{"formula": "monoclinic yttrium silicide Y₄Si₇", "sg": "C2/m, #12", "xc": "DFT-r2SCAN", "mean atomic volume [A^3/atom]": 20.1}
{"formula": "rhombohedral sodium thallium calcium iodide Na₃Tl₃CaI₈", "sg": "R-3m, #166", "xc": "r2SCAN+rVV10", "mean atomic volume [A^3/atom]": 39.2}
{"formula": "triclinic cesium cobalt bromide Cs₆Co₃Br₁₄", "sg": "P1, #1", "xc": "r2SCAN+U+rVV10", "mean atomic volume [A^3/atom]": 37.9}
{"formula": "rhombohedral ZnCr₂GeO₆", "sg": "R3, #146", "xc": "r2SCAN+U", "mean atomic volume [A^3/atom]": 9.8}